DFT results

At the ωB97X-D3(BJ) level, the gas-phase ligand exchange Rh(EtCp)(cod) + AlH3 → RhH(cod) + AlH2(EtCp) (cod: 1,5-cyclooctadiene) shows a S(TS) − ΣS(isolated starting reactants) at 298 K and 1 bar for step 1 of 2 on the singlet path of -163.5 J/(mol K) and a zero-point vibrational energy (ZPVE) of the transition state relative to the separated reactants for singlet step 1 of 2 of 7.1 kJ/mol.
According to ωB97X-D3(BJ), the gas-phase protolysis ScCp3 + N2H4 → Sc(NH2NH)Cp2 + CpH has a S(TS) − ΣS(isolated starting reactants) at 298 K and 1 bar for step 2 of 2 on the singlet path of -157.7 J/(mol K) and a zero-point vibrational energy (ZPVE) of the transition state relative to the separated reactants for singlet step 2 of 2 of -11.4 kJ/mol.
At the ωB97X-D3(BJ) level, the gas-phase addition Mo((CH3)3CN)2(N(CH3)2)2 + BH3 → MoH(BH2NC(CH3)3)((CH3)3CN)(N(CH3)2)2 shows a S(TS) − ΣS(isolated starting reactants) at 298 K and 1 bar for step 2 of 2 on the singlet path of -191.5 J/(mol K) and a zero-point vibrational energy (ZPVE) of the transition state relative to the separated reactants for singlet step 2 of 2 of 14.0 kJ/mol.